Relaxed structures from a DFT study of interstitial C near the interface of SiO2 on 4H-SiC(1-100)

They can include metastable forms and reference structures, such as a clean host or a free molecule. Learned potentials proposed many of the starting structures, and made any amorphous part.

A periodic cell (C81H4O69Si112), relaxed in r2SCAN:
266
Lattice="12.3112 0 0 0 10.0772 0 -0.1149 0.7693 25.09" pbc="T T T"
C 4.612 7.199 0.148
Si 7.63 5.173 0.183
Si 4.536 5.285 0.168
C 7.766 7.078 0.2
C 1.498 7.189 0.236
H 3.043 10.038 0.169
Si 10.757 5.152 0.346
Si 1.487 5.299 0.308
C 10.748 7.044 0.369
C 6.082 4.584 1.049
Si 6.169 7.781 1.049
Si 6.103 2.7 1.133
Si 3.035 2.791 1.119
C 9.16 4.55 1.125
Si 3.063 7.771 1.125
Si 9.192 2.706 1.221
Si 12.303 2.659 1.153
C -0.003 4.545 1.17
C 3.042 4.684 1.18
Si 9.219 7.767 1.194
Si 12.288 7.769 1.179
C 3.05 9.64 1.193
C 12.241 9.647 1.188
C 6.173 9.664 1.155
C 9.199 9.662 1.174
Si 1.506 0.204 2.037
Si 4.599 0.213 2.018
C 1.535 2.097 2.027
C 4.559 2.111 2.002
Si 7.671 0.199 2.084
Si 10.73 0.195 2.09
C 7.64 2.095 2.063
C 10.75 2.09 2.067
C 6.154 7.127 2.849
Si 6.116 5.227 2.871
Si 9.187 5.222 2.911
Si 12.289 5.211 2.944
Si 3.052 5.261 2.943
C 3.06 7.149 2.914
C 9.213 7.119 2.945
C 12.292 7.112 2.939
Si 1.519 2.717 3.812
Si 4.577 2.721 3.795
Si 7.657 2.717 3.824
Si 10.747 2.714 3.829
C 1.518 4.607 3.838
C 4.591 4.611 3.803
C 7.65 4.605 3.798
C 10.734 4.602 3.813
Si 7.669 7.747 3.807
Si 10.753 7.743 3.832
Si 1.52 7.758 3.82
Si 4.609 7.763 3.779
C 1.506 9.646 3.817
C 7.674 9.635 3.842
C 10.742 9.632 3.849
C 4.601 9.652 3.801
Si 3.053 0.196 4.695
Si 6.129 0.198 4.704
Si 9.209 0.193 4.729
Si 12.286 0.196 4.718
C 3.05 2.092 4.697
C 6.118 2.092 4.688
C 9.205 2.091 4.713
C 12.287 2.093 4.706
Si 1.51 5.238 5.613
Si 4.593 5.239 5.58
Si 7.663 5.238 5.582
Si 10.741 5.237 5.593
C 1.516 7.133 5.604
C 4.602 7.136 5.569
C 7.671 7.13 5.586
C 10.75 7.128 5.606
Si 3.046 2.718 6.469
Si 6.127 2.716 6.457
Si 9.212 2.718 6.487
Si 12.279 2.719 6.48
C 3.056 4.609 6.493
C 6.124 4.604 6.463
C 9.207 4.607 6.479
C 12.272 4.609 6.495
Si -0.026 7.755 6.499
Si 3.062 7.755 6.48
Si 6.137 7.757 6.47
Si 9.211 7.756 6.487
C -0.026 9.643 6.495
C 3.051 9.644 6.477
C 6.134 9.645 6.478
C 9.216 9.644 6.5
C 4.591 2.091 7.326
C 1.498 2.093 7.355
C 7.667 2.093 7.351
C 10.752 2.101 7.393
Si 1.511 10.275 7.374
Si 4.592 10.273 7.354
Si 7.675 10.276 7.369
Si 10.754 10.278 7.392
Si 6.125 5.238 8.233
C 6.146 7.13 8.243
Si 3.056 5.237 8.281
Si 9.211 5.241 8.26
Si 12.264 5.239 8.28
C -0.033 7.132 8.286
C 3.065 7.132 8.269
C 9.213 7.134 8.265
Si 1.486 2.712 9.125
Si 4.595 2.719 9.079
Si 7.667 2.721 9.12
C 7.659 4.609 9.097
Si 4.624 7.747 9.143
Si 7.677 7.762 9.149
C 4.599 9.631 9.124
C 7.684 9.646 9.143
Si 10.753 2.726 9.184
C 1.491 4.604 9.151
C 4.61 4.609 9.169
C 10.729 4.618 9.209
Si 1.517 7.758 9.155
Si 10.735 7.762 9.179
C 1.507 9.644 9.157
C 10.76 9.65 9.17
C 3.052 2.063 9.909
C 6.113 2.084 9.957
C 9.198 2.091 10.023
Si 3.065 10.243 10.017
Si 6.132 10.278 9.994
Si 9.222 10.284 10.045
C -0.015 2.111 10.107
Si -0.021 10.284 10.083
Si 7.651 5.249 10.845
Si 1.483 5.255 10.921
C 1.523 7.146 10.937
C 4.667 7.13 10.933
C 7.682 7.148 10.938
Si 4.649 5.237 10.984
Si 10.721 5.27 11.018
C 10.717 7.162 10.986
Si 3.024 2.723 11.601
Si 6.071 2.695 11.706
Si 9.211 2.696 11.796
C 3.032 4.61 11.75
C 9.124 4.572 11.776
Si 3.116 7.722 11.784
Si -0.029 7.779 11.811
Si 6.176 7.821 11.831
C 3.09 9.594 11.811
C 6.147 9.691 11.766
C 9.231 9.702 11.834
Si -0.018 2.765 11.927
C 6.211 4.566 11.858
C -0.045 4.662 11.929
Si 9.184 7.826 11.867
C -0.016 9.641 11.876
C 1.608 2.061 12.646
C 4.508 2.138 12.571
C 7.601 2.125 12.634
C 10.734 2.096 12.722
Si 1.569 10.23 12.697
Si 4.608 10.328 12.67
Si 7.664 10.337 12.675
Si 10.77 10.297 12.798
O 8.701 4.94 13.153
O 3.285 6.948 13.238
O 12.226 7.116 13.312
Si 7.155 4.453 13.523
Si 2.985 5.361 13.459
O 6.378 7.54 13.473
O 8.985 7.542 13.496
Si 0.073 5.519 13.617
H 10.668 2.49 13.746
O 2.114 2.547 13.945
O 7.3 2.84 13.89
Si 3.753 2.808 14.104
O 1.557 5.269 14.197
O 1.656 9.7 14.22
O 7.686 9.718 14.19
O 3.993 4.423 14.342
Si 7.686 8.086 14.336
O 10.835 9.817 14.366
C 4.648 9.941 14.493
O 11.381 5.089 14.806
O 6.64 5.136 14.859
H 5.604 10.229 14.939
O 4.213 2.047 15.438
Si 1.791 8.972 15.657
O 2.779 7.678 15.783
O 7.656 7.801 15.927
Si 11.208 9.386 15.892
O 0.256 8.5 15.973
O 11.037 3.078 16.445
Si 11.353 4.666 16.368
Si 6.117 5.124 16.387
O 5.059 6.344 16.506
O 9.968 8.643 16.591
O 11.511 0.593 16.81
O 2.305 10.065 16.753
Si 4.223 2.776 16.904
O 5.517 3.716 16.923
Si 3.966 7.46 16.88
O 2.98 3.793 17.091
O 0.48 4.9 17.118
O 10.148 5.433 17.108
Si 8.518 8.334 17.236
O 4.634 8.923 17.222
O 7.439 5.228 17.262
Si 11.703 2.014 17.469
O 0.945 2.393 17.717
Si 3.593 10.086 17.743
Si 1.552 3.893 17.831
O 4.221 1.502 17.904
O 7.787 9.627 17.948
Si 8.811 5.512 18.017
O 3.212 7.036 18.261
O 8.675 7.123 18.34
O 11.033 2.143 18.928
O 8.902 4.352 19.165
O 3.14 9.566 19.215
O 1.821 4.315 19.366
Si 8.026 10.19 19.489
Si 3.318 7.984 19.577
O 9.6 9.775 19.605
O 7.899 1.773 19.781
O 4.811 7.762 20.149
Si 8.569 3.234 20.325
O 11.694 8.138 20.351
Si 11.289 2.148 20.53
O 2.09 7.578 20.52
O 7.017 9.301 20.457
Si 10.678 9.363 20.735
Si 1.213 4.326 20.865
O 0.213 3.063 21.012
O 11.548 10.704 21.034
O 9.914 2.772 21.109
O 0.382 5.715 21.061
Si 0.604 7.323 21.086
Si 6.109 8.058 21.059
O 6.934 6.665 21.233
O 7.791 4.168 21.443
O 2.445 4.143 21.937
O 9.673 8.981 21.936
Si 7.805 5.642 22.158
O 9.242 6.429 22.346
O 5.496 8.343 22.523
O 0.602 7.888 22.589
Si 9.373 7.897 23.062
O 2.935 8.963 23.107
Si 2.749 4.511 23.484
Si 1.405 8.792 23.641
Si 4.475 8.931 23.605
O 4.099 5.423 23.748
O 7.314 5.471 23.71
O 0.771 10.308 23.679
O 4.966 10.498 23.732
O 7.648 0.907 23.853
O 10.498 0.879 23.883
O 1.464 5.426 23.899
O 7.996 8.249 23.897
H 10.7 5.503 24.026
O 10.647 8.137 24.042
Si 6.172 1.123 24.549
Si 11.988 1.044 24.558
Si 9.073 1.214 24.594
O 2.864 3.266 24.563
O 5.961 2.734 24.743
O -0.087 2.664 24.762
O 9.083 2.836 24.809

A periodic cell (C81H4O69Si112), relaxed in r2SCAN:
266
Lattice="12.3112 0 0 0 10.0772 0 -0.1149 0.7693 25.09" pbc="T T T"
C 4.633 7.185 0.149
Si 7.653 5.162 0.189
Si 4.556 5.27 0.162
C 7.789 7.067 0.2
C 1.517 7.18 0.229
H 3.066 10.025 0.168
Si 10.78 5.141 0.343
Si 1.507 5.29 0.306
C 10.771 7.033 0.361
C 6.103 4.571 1.048
Si 6.192 7.767 1.049
Si 6.127 2.686 1.131
Si 3.055 2.779 1.111
C 9.185 4.538 1.125
Si 3.084 7.758 1.122
Si 0.014 2.649 1.155
Si 9.216 2.694 1.222
C 0.019 4.534 1.171
C 3.063 4.672 1.176
Si -0.001 7.758 1.176
Si 9.245 7.756 1.19
C 3.074 9.626 1.192
C 12.264 9.636 1.187
C 6.199 9.65 1.155
C 9.225 9.651 1.173
Si 1.529 0.191 2.036
Si 4.624 0.199 2.017
C 1.558 2.084 2.025
C 4.581 2.098 1.997
Si 7.698 0.186 2.085
Si 10.754 0.184 2.092
C 7.665 2.082 2.063
C 10.774 2.079 2.069
C 6.183 7.113 2.849
Si 0.003 5.199 2.944
Si 3.077 5.246 2.941
Si 6.142 5.213 2.871
Si 9.215 5.209 2.911
C 0.006 7.1 2.936
C 3.085 7.135 2.912
C 9.243 7.106 2.941
Si 1.544 2.703 3.811
Si 4.602 2.705 3.792
Si 7.685 2.702 3.825
Si 10.774 2.701 3.832
C 1.543 4.593 3.837
C 4.617 4.596 3.8
C 7.679 4.59 3.796
C 10.76 4.589 3.814
Si 1.545 7.744 3.819
Si 4.636 7.749 3.777
Si 7.701 7.732 3.805
Si 10.781 7.73 3.832
C 1.531 9.632 3.817
C 4.628 9.637 3.799
C 7.706 9.621 3.843
C 10.768 9.618 3.85
Si -0.001 0.182 4.72
Si 3.079 0.18 4.694
Si 6.16 0.183 4.701
Si 9.239 0.179 4.737
C 0.001 2.08 4.709
C 3.075 2.076 4.694
C 6.146 2.076 4.685
C 9.234 2.077 4.718
Si 1.537 5.223 5.612
Si 4.623 5.222 5.577
Si 7.697 5.222 5.581
Si 10.77 5.223 5.594
C 1.543 7.117 5.603
C 4.634 7.12 5.566
C 7.711 7.114 5.583
C 10.781 7.113 5.606
Si -0.004 2.705 6.485
Si 3.074 2.699 6.467
Si 6.158 2.698 6.454
Si 9.244 2.703 6.494
C -0.011 4.595 6.497
C 3.085 4.59 6.488
C 6.157 4.585 6.457
C 9.24 4.593 6.485
Si 0.001 7.741 6.502
Si 3.092 7.738 6.475
Si 6.176 7.74 6.46
Si 9.248 7.741 6.494
C -0.002 9.628 6.495
C 3.076 9.626 6.475
C 6.171 9.627 6.472
C 9.253 9.63 6.514
C 4.622 2.065 7.317
Si 4.626 10.248 7.343
C 1.526 2.077 7.356
C 7.699 2.076 7.354
C 10.784 2.089 7.408
Si 1.532 10.258 7.373
Si 7.707 10.259 7.374
Si 10.792 10.266 7.417
Si 6.163 5.216 8.225
C 6.195 7.109 8.225
Si -0.018 5.227 8.283
Si 3.087 5.215 8.275
Si 9.248 5.229 8.268
C -0.004 7.118 8.29
C 3.098 7.111 8.262
C 9.258 7.123 8.277
Si 1.516 2.696 9.126
Si 4.625 2.687 9.067
Si 7.703 2.703 9.122
C 1.52 4.585 9.146
C 4.646 4.568 9.145
C 7.694 4.592 9.101
Si 1.547 7.744 9.149
Si 4.673 7.721 9.113
C 1.52 9.629 9.149
C 4.631 9.607 9.106
Si 10.786 2.716 9.201
C 10.764 4.611 9.227
Si 7.719 7.744 9.152
Si 10.776 7.756 9.206
C 7.72 9.629 9.154
C 10.809 9.645 9.213
C 3.08 2.038 9.901
C 6.147 2.061 9.952
C 9.23 2.08 10.039
Si 3.076 10.222 9.995
Si 6.16 10.252 9.991
C 0.02 2.11 10.132
Si 0.04 10.282 10.149
Si 9.256 10.273 10.065
Si 7.693 5.237 10.848
Si 1.511 5.228 10.914
C 4.763 7.037 10.866
C 1.561 7.115 10.927
C 7.735 7.134 10.941
Si 4.702 5.175 10.951
Si 10.759 5.278 11.041
C 10.771 7.174 11.03
Si 3.046 2.686 11.595
C 3.29 9.419 11.616
Si 6.125 2.692 11.691
C 3.067 4.567 11.722
Si 3.218 7.599 11.669
Si 9.244 2.69 11.814
C 9.16 4.568 11.793
Si 6.215 7.774 11.821
C 6.209 9.657 11.791
Si 0 2.785 11.943
C 6.256 4.548 11.853
Si 0.047 7.794 11.855
Si 9.214 7.821 11.901
C 9.259 9.697 11.857
C -0.012 4.671 11.95
C 0.064 9.657 11.992
C 4.565 2.117 12.546
Si 4.632 10.353 12.473
C 7.634 2.118 12.648
C 1.62 2.112 12.679
C 10.763 2.09 12.747
Si 7.698 10.329 12.703
Si 10.773 10.284 12.836
Si 1.444 10.386 13.129
O 8.721 4.942 13.165
O 3.386 6.871 13.162
C 3.097 9.674 13.166
Si 3.042 5.3 13.429
O 0.006 7.13 13.355
Si 7.171 4.459 13.535
O 6.376 7.485 13.456
O 8.963 7.559 13.531
Si 0.136 5.528 13.643
H 10.688 2.497 13.766
H 3.188 8.775 13.764
O 2.175 2.658 13.932
O 7.312 2.842 13.894
Si 3.828 2.77 14.106
O 1.627 5.276 14.208
O 7.604 9.715 14.214
O 4.09 4.394 14.296
Si 7.635 8.082 14.351
O 10.7 9.772 14.394
O 1.077 10.154 14.71
O 11.403 5.125 14.806
O 6.661 5.149 14.873
O 4.194 2.061 15.489
O 2.632 7.956 15.704
O 7.545 7.803 15.945
Si 1.501 9.136 15.915
Si 11.052 9.411 15.942
O 0.049 8.46 16.201
Si 5.991 5.257 16.343
O 4.936 6.513 16.307
O 10.919 3.134 16.431
Si 11.234 4.723 16.365
O 9.801 8.7 16.625
Si 3.881 7.66 16.74
O 11.354 0.648 16.815
Si 4.102 2.888 16.89
O 5.347 3.889 16.921
O 2.821 3.872 16.992
O 9.963 5.467 17.021
O 4.536 9.15 17.018
O 2.105 10.09 17.084
O 0.322 4.967 17.189
O 7.239 5.366 17.329
Si 8.377 8.353 17.269
Si 11.586 2.072 17.453
O 0.83 2.447 17.683
Si 1.437 3.944 17.811
Si 3.553 10.212 17.821
O 4.082 1.664 17.958
Si 8.671 5.55 18.007
O 7.659 9.642 17.991
O 3.209 7.218 18.154
O 8.588 7.154 18.376
O 10.947 2.202 18.924
O 8.798 4.358 19.123
O 1.796 4.324 19.342
O 3.375 9.63 19.322
Si 7.968 10.202 19.516
Si 3.376 8.018 19.56
O 9.545 9.785 19.603
O 7.849 1.782 19.801
O 4.841 7.646 20.123
Si 8.519 3.249 20.314
O 11.698 8.182 20.327
O 2.094 7.63 20.44
Si 11.243 2.192 20.518
O 6.979 9.308 20.495
Si 10.653 9.385 20.713
Si 1.2 4.348 20.848
O 11.504 0.665 21.004
O 0.175 3.103 20.993
O 0.4 5.756 21.029
Si 0.619 7.365 21.044
O 9.873 2.818 21.102
Si 6.107 8.027 21.059
O 6.97 6.667 21.241
O 7.761 4.173 21.447
O 2.431 4.148 21.922
O 9.68 8.972 21.929
Si 7.82 5.638 22.169
O 9.265 6.412 22.354
O 5.47 8.3 22.511
O 0.635 7.905 22.555
Si 9.393 7.887 23.058
O 2.952 8.967 23.112
Si 2.755 4.505 23.472
Si 1.421 8.79 23.635
Si 4.489 8.917 23.609
O 4.109 5.413 23.74
O 7.331 5.463 23.718
O 0.789 10.306 23.675
O 5.002 10.477 23.726
O 7.675 0.895 23.852
O 10.52 0.87 23.88
O 1.474 5.422 23.895
O 8.014 8.235 23.895
H 10.726 5.488 24.025
O 10.671 8.128 24.034
Si 6.199 1.108 24.549
Si 12.007 1.038 24.558
Si 9.098 1.204 24.594
O 2.875 3.259 24.552
O 5.985 2.718 24.741
O -0.068 2.657 24.762
O 9.108 2.826 24.809

A periodic cell (C81H4O69Si112), relaxed in r2SCAN:
266
Lattice="12.3112 0 0 0 10.0772 0 -0.1149 0.7693 25.09" pbc="T T T"
Si 7.642 5.172 0.19
Si 4.548 5.279 0.167
C 7.78 7.076 0.209
C 1.511 7.187 0.236
C 4.626 7.194 0.153
H 3.058 10.034 0.172
Si 10.771 5.149 0.348
Si 1.5 5.297 0.311
C 10.762 7.041 0.369
Si 6.118 2.695 1.135
Si 3.048 2.787 1.117
C 9.175 4.547 1.128
C 6.094 4.58 1.052
Si 3.078 7.766 1.129
Si 6.183 7.776 1.056
Si 0.007 2.656 1.157
Si 9.208 2.702 1.225
C 0.011 4.542 1.173
C 3.056 4.68 1.181
Si 9.236 7.764 1.2
Si 12.303 7.765 1.181
C 3.066 9.634 1.196
C 12.259 9.644 1.189
C 6.189 9.659 1.159
C 9.217 9.659 1.178
Si 1.523 0.199 2.041
Si 4.615 0.208 2.021
C 1.551 2.092 2.029
C 4.573 2.106 2.002
Si 7.688 0.194 2.087
Si 10.75 0.191 2.093
C 7.656 2.091 2.065
C 10.767 2.087 2.07
Si -0.004 5.206 2.948
Si 6.132 5.222 2.876
Si 9.205 5.218 2.916
Si 3.069 5.255 2.946
C 0 7.107 2.942
C 3.078 7.143 2.918
C 6.172 7.121 2.856
C 9.234 7.114 2.951
Si 1.538 2.712 3.816
Si 4.593 2.715 3.797
Si 7.676 2.711 3.826
Si 10.768 2.709 3.833
C 1.536 4.601 3.842
C 4.608 4.605 3.806
C 7.668 4.599 3.801
C 10.753 4.597 3.817
Si 7.689 7.741 3.813
Si 10.776 7.737 3.839
Si 1.538 7.752 3.827
Si 4.626 7.757 3.786
C 1.526 9.64 3.821
C 4.618 9.646 3.804
C 7.693 9.629 3.844
C 10.766 9.626 3.85
Si -0.003 0.189 4.725
Si 3.072 0.189 4.701
Si 6.148 0.192 4.705
Si 9.233 0.187 4.725
C -0.004 2.087 4.712
C 3.067 2.085 4.701
C 6.136 2.086 4.688
C 9.226 2.085 4.713
Si 1.53 5.231 5.619
Si 4.611 5.232 5.586
Si 7.683 5.232 5.586
Si 10.764 5.231 5.598
C 1.538 7.125 5.612
C 4.621 7.129 5.576
C 7.693 7.124 5.593
C 10.778 7.121 5.614
Si -0.009 2.712 6.487
Si 3.065 2.71 6.474
Si 6.148 2.71 6.457
Si 9.236 2.713 6.487
C -0.017 4.602 6.502
C 3.075 4.6 6.5
C 6.143 4.598 6.467
C 9.229 4.601 6.48
Si 0.001 7.746 6.518
Si 3.083 7.745 6.493
Si 6.157 7.749 6.479
Si 9.238 7.748 6.49
C 0.001 9.634 6.504
C 3.071 9.634 6.484
C 6.156 9.638 6.478
C 9.247 9.637 6.489
C 4.613 2.081 7.326
C 7.691 2.087 7.346
Si 7.708 10.269 7.347
C 1.521 2.083 7.365
C 10.775 2.093 7.397
Si 1.536 10.263 7.39
Si 4.612 10.262 7.356
Si 10.779 10.271 7.393
Si 6.143 5.231 8.239
Si -0.022 5.233 8.29
Si 3.075 5.228 8.291
Si 9.235 5.236 8.261
C 0.001 7.125 8.31
C 3.087 7.121 8.281
C 6.167 7.123 8.252
C 9.244 7.127 8.269
Si 1.512 2.702 9.135
Si 4.615 2.714 9.076
Si 7.696 2.722 9.111
C 7.681 4.606 9.098
Si 7.706 7.753 9.149
C 4.631 9.615 9.129
C 7.731 9.639 9.105
Si 10.778 2.72 9.187
C 1.512 4.593 9.162
C 4.628 4.598 9.177
C 10.749 4.611 9.212
Si 1.557 7.738 9.207
Si 4.641 7.726 9.164
Si 10.764 7.753 9.195
C 1.534 9.628 9.181
C 10.786 9.643 9.171
C 3.081 2.033 9.906
C 6.14 2.085 9.943
Si 6.195 10.281 9.929
C 9.221 2.088 10.021
Si 3.097 10.218 10.025
Si 9.248 10.281 10.034
C 0.009 2.101 10.118
Si -0.003 10.271 10.091
Si 7.669 5.252 10.845
Si 1.505 5.242 10.939
C 4.692 7.106 10.947
C 7.708 7.146 10.939
Si 4.654 5.216 11.001
Si 10.735 5.268 11.018
C 1.585 7.128 10.993
C 10.744 7.156 11.01
Si 3.047 2.668 11.6
Si 6.118 2.705 11.691
C 3.043 4.52 11.742
C 6.252 9.696 11.665
Si 9.236 2.701 11.792
C 9.137 4.574 11.778
Si 0.018 7.748 11.834
Si 6.185 7.813 11.833
C 2.991 9.625 11.819
C 9.247 9.698 11.825
Si -0.007 2.772 11.934
C 6.228 4.561 11.859
C -0.046 4.655 11.93
Si 9.202 7.821 11.881
C -0.038 9.621 11.883
Si 3.241 7.676 11.966
Si 4.758 10.364 12.454
C 4.567 2.091 12.588
C 7.633 2.13 12.625
Si 7.701 10.345 12.647
C 1.615 2.061 12.655
C 10.75 2.09 12.723
Si 1.486 10.266 12.708
Si 10.76 10.292 12.79
C 3.938 9.007 13.128
O 8.709 4.96 13.151
O 3.205 6.684 13.296
O -0.01 7.087 13.344
O 6.42 7.491 13.45
Si 7.167 4.458 13.526
Si 2.928 5.136 13.485
O 9 7.587 13.522
Si 0.064 5.479 13.634
H 10.674 2.481 13.748
O 7.33 2.841 13.88
O 2.159 2.448 13.967
H 3.38 9.022 14.038
Si 3.798 2.67 14.15
O 1.498 5.043 14.235
O 7.595 9.735 14.161
Si 7.666 8.105 14.331
O 1.509 9.774 14.264
O 4.007 4.285 14.362
O 10.771 9.822 14.363
O 11.318 5.127 14.806
O 6.639 5.119 14.868
O 4.221 1.973 15.518
O 2.683 7.777 15.739
Si 1.632 9.029 15.704
O 7.6 7.833 15.927
Si 11.105 9.427 15.901
O 0.133 8.511 16.026
Si 11.271 4.711 16.369
Si 6.044 5.174 16.367
O 4.992 6.416 16.389
O 10.954 3.124 16.451
O 9.876 8.703 16.615
O 11.445 0.645 16.784
Si 3.913 7.536 16.794
O 2.196 10.118 16.778
Si 4.155 2.816 16.914
O 5.425 3.789 16.939
O 2.893 3.824 17.04
O 4.549 9.04 17.048
O 0.392 4.945 17.139
O 10.048 5.473 17.087
O 7.327 5.305 17.3
Si 8.434 8.365 17.252
Si 11.63 2.059 17.464
O 0.87 2.436 17.714
Si 3.528 10.153 17.723
Si 1.486 3.933 17.816
O 4.11 1.575 17.962
Si 8.726 5.549 18.021
O 7.712 9.655 17.974
O 3.224 7.099 18.199
O 8.61 7.159 18.357
O 10.968 2.161 18.927
O 8.837 4.373 19.153
O 3.163 9.577 19.193
O 1.799 4.346 19.348
Si 3.323 7.997 19.549
Si 7.992 10.21 19.508
O 9.566 9.784 19.608
O 7.871 1.79 19.799
O 4.811 7.76 20.126
Si 8.537 3.255 20.327
O 11.688 8.165 20.346
Si 11.257 2.175 20.523
O 2.082 7.585 20.471
O 6.995 9.318 20.483
Si 10.658 9.38 20.731
Si 1.2 4.345 20.853
O 11.517 0.653 21.024
O 0.193 3.085 20.986
O 9.891 2.812 21.108
O 0.374 5.736 21.054
Si 0.602 7.343 21.069
Si 6.099 8.058 21.058
O 6.933 6.672 21.228
O 7.766 4.18 21.452
O 2.431 4.152 21.928
O 9.67 8.988 21.941
Si 7.798 5.653 22.163
O 9.239 6.434 22.345
O 5.481 8.322 22.521
O 0.622 7.901 22.574
Si 9.377 7.9 23.066
O 2.946 8.967 23.112
Si 2.751 4.512 23.477
Si 1.416 8.793 23.642
Si 4.484 8.927 23.613
O 4.104 5.421 23.744
O 7.314 5.481 23.715
O 0.783 10.309 23.678
O 4.988 10.489 23.732
O 7.666 0.904 23.857
O 10.513 0.877 23.886
O 1.469 5.428 23.9
O 8.002 8.249 23.905
H 10.713 5.5 24.028
O 10.657 8.134 24.041
Si 12.002 1.044 24.561
Si 6.189 1.118 24.552
Si 9.09 1.211 24.599
O 2.871 3.267 24.557
O 5.976 2.728 24.745
O -0.072 2.663 24.764
O 9.1 2.834 24.812
